DFT results

Calculations on (21-31) twin in hcp Ru doped with Ag at the boundary (1 solute atom per 0.93 nm²) with GGA-PBEsol (remark: the same calculation in r2SCAN missed its lab check) yield an E_seg at the most favorable segregation site, relative to a substitutional site in bulk Ru (negative if bound) of -0.90 eV.